Computed values

monoclinic ZrO2, Fe substitutional on Zr, charge +1, spin 5/2, about C1 symmetry, nucleus: O with 1 Fe at 1.80 Å and 2 Zr at 2.17 to 2.21 Å, 1.8 Å from the atom with the most spin | PBEsol on HSE06 geometries (remark: not a gapped ground state in this method) | isotropic ¹⁷O hyperfine coupling a: -4.01 MHz | axial ¹⁷O hyperfine coupling b (A∥ = a + 2b): -4.52 MHz | quadrupole coupling eQVzz/h of ¹⁷O: -3.41 MHz | net spin on the atom (in its Voronoi cell): 0.231 electrons